TiNb2O7 in C2/m
functional: DFT-r2SCAN
E_f: -3.0 eV atom⁻¹

lithium cobalt silicate in I-4
functional: r2SCAN+U
E_f: -2.4 eV atom⁻¹

sodium barium arsenide (NaBaAs) in P-62m
functional: r2SCAN+rVV10
E_f: -1.1 eV atom⁻¹

KOH·H2O in P2_1
functional: HSE06+D3
E_f: -1.3 eV atom⁻¹
lab value: KOH(H2O) (phase not stated): formation enthalpy = -179.6 kcal/mol, or -1.298 eV/atom (298 K)